DFT results

HSE06 predicts that COZr<sub>2</sub> [R-3m, rhombohedral] has an energy of formation of -1.91 eV/atom.
HSE06 gives AlInMgTe<sub>4</sub> [I-4, tetragonal] an energy of formation of -0.68 eV/atom.